r2SCAN gives Pa2O5 (protactinium oxide) (space group Pbam) an enthalpy of formation of -3.8 eV/atom.

r2SCAN+rVV10 gives MnTa2O6 (manganese tantalum oxide) (space group P42/mnm) an enthalpy of formation of -2.9 eV/atom.